Formula, Space group, System, Functional, Remark, Result
amorphous InGaZnO4 with 6.9 OH per nm², -, "Zn atom (bonded to 2 C, and to O of the surface) of intact adsorbed ZnMe2, coverage 0.86 per nm²", PBEsol ΔSCF on r2SCAN+rVV10 geometries, "not checked against measurements; one small patch, and a learned potential made the glass; the surface is metastable, as it has a lower form", core-level Zn 2p3/2 binding-energy shift (relative to Zn bonded to 2 C in gaseous ZnMe2) -2.27 eV
a-HfO2 on monolayer MoS2, -, O atom (bonded to 1 O at 1.46 Å and 3 Hf at 2.21 to 2.38 Å; 1.5 Å from the defect's centre; 2.7 Å into the amorphous HfO2 from the interface) at an O dangling bond (backed by two Hf) (charge +1; 1.8 Å into the amorphous HfO2 from the interface) in a stack, r2SCAN ΔSCF on HSE06+D3(BJ) geometries, atoms' shifts narrowly missed their lab check; one small model of the interface, O 1s core-level shift (CLS) referenced to the same atom in the defect-free cell 2.54 eV
monoclinic ZrO2, P21/c, interstitial chromium atom, r2SCAN with HSE06 band edges, a lower state may be missing; less sure for a partly filled d or f shell; an unsure finite-size correction; the carriers may be the host's own; a charge may not be stable; the host's gap may be too narrow, charge-state transition level (4+/5+) referenced to the VBM 0.41 eV; charge-state transition level (4+/5+) under the CBM 4.80 eV
reaction Ru(CH2CHCHCH2)(PhEt)* → Ru(CH2CHCHCH)(PhEt)* + H* on Ru(0001) precovered with 1.3 PhEt per nm², -, "1.59 nm² cell, PhEt: ethylbenzene", RPBE//rev-vdW-DF2, "the reactant is unbound in this method, so this means little", activation barrier relative to the adsorbed reactant 0.67 eV
orthorhombic ZrRuP, -, "r2SCAN cell and atomic positions, with c > a > b", DFT-r2SCAN, -, "ρλ along the a axis at constant λ 21.2 ×10⁻¹⁶ Ω m²; resistivity–mean free path product for transport along b, constant-λ approximation 18.0 ×10⁻¹⁶ Ω m²; ρ₀λ product along c (constant mean free path approximation) 14.1 ×10⁻¹⁶ Ω m²; ρ×λ figure of merit (constant mean free path, from the isotropic average of the conductivity tensor) 17.3 ×10⁻¹⁶ Ω m²"
InMe3 adsorbed on bare Pd(111), -, "coverage 0.95 per nm², reacted: split into InCH3 (on Pd) and 2 × CH3 (on Pd), 2 In-C bonds opened", r2SCAN+rVV10, -, "q_Bader(adsorbate), summed over its original atoms 0.48 e; work function change upon adsorption -0.85 eV"
GaSb-I, -, "sodium substituting for gallium, under the most favourable growth conditions for the dopant, Δμ_Na = -0.79 eV and Δμ_Ga = -0.34 eV relative to the elemental phases", r2SCAN+rVV10 with HSE06 band edges, an unsure finite-size correction; not checked against measurements, charge-state -2 formation energy (EF at the VB maximum) 2.69 eV; defect formation energy E^f for a mid-gap Fermi level 1.81 eV
amorphous HfO2 surface with an OH density of 6.7 nm⁻², -, "reaction O-H* + Hf(OtBu)4 → O-Hf(OtBu)3* + tBuOH (Hf(OtBu)4 = tetrakis(tert-butoxo)hafnium) at a full inhibitor layer of ethanol (bound by EtOH + OH* → C2H5O* + H2O; 5.9 per nm²), in-plane cell area 1.19 nm², pressure of the gas 10 Pa", transition-state theory on rev-vdW-DF2//r2SCAN+rVV10, "not checked against measurements; a lower path may exist; crowded by its periodic images; from a constrained structure, not a true saddle; one patch of a glass that a learned potential made; the final products' energy is unknown; with estimated vibrations", "log10 of the site-normalized net reaction rate in s⁻¹ at 150 °C, with competing channels neglected -68.5; log10 of the site-normalized net reaction rate in s⁻¹ at 250 °C, with competing channels neglected -57.0; log10 of the site-normalized net reaction rate in s⁻¹ at 350 °C, with competing channels neglected -49.2"
Si(OH)3–NHSiF3 in aqueous solution, -, "pre-attack state, target bond denoted by the dash", B3LYP-D4/C-PCM, -, distance between the central Si and the leaving N 1.722 angstrom
SiHF3 adsorbed on Mo(110), -, -, rev-vdW-DF2, "some starts fell apart, so it may be short-lived", max. F-Si bond length (adsorbate) 1.60 angstrom; d(Si–H) in the adsorbate 1.47 angstrom
amorphous In-Ga-O with In:Ga = 2:1, -, "O atom (bonded to 1 In and 3 Ga; 3.79 Å from the defect) at an O vacancy (charge +2; the missing O was bonded to 3 In and 1 Ga; nearest metals Ga at 2.1 Å, In at 2.4 Å, In at 2.6 Å, Ga at 3.2 Å and In at 3.3 Å)", HSE06 on r2SCAN geometries, such values missed their lab check; a learned potential made the glass, ¹⁷O C_Q -2.53 MHz
amorphous 3:1:2 indium-gallium-zinc oxide, -, "In atom (bonded to 6 O at 2.12 to 2.38 Å), no defects, quench #2", HSE06 on r2SCAN geometries, "such values missed their lab check, which had only other elements; a learned potential made the glass", ¹¹⁵In quadrupole coupling C_Q (eQV_zz/h) 215 MHz